1. bare (111)-oriented iridium surface, surface Ir atom (bonded to 9 Ir, and to Cl of the adsorbate; level with the adsorbate-free surface's top heavy atom; one of 4 alike) beside reacted SiMeCl3 (split into CH3Cl2Si (on Ir) and Cl (on Ir)), surface coverage 0.98 nm⁻²: r²SCAN ΔSCF on r²SCAN+rVV10 geometries (remark: its lab check passed, but had no case like this; other products may be lower) binding energy of the Ir 4f7/2 photoemission line (zero at the Fermi level, calibrated using one measured line) 60.44 eV, ΔEB(Ir 4f7/2) relative to the substrate line -0.37 eV, initial-state contribution to the Ir 4f7/2 core-level shift relative to the substrate peak -0.36 eV, final-state contribution to the Ir 4f7/2 core-level shift relative to the substrate peak -0.01 eV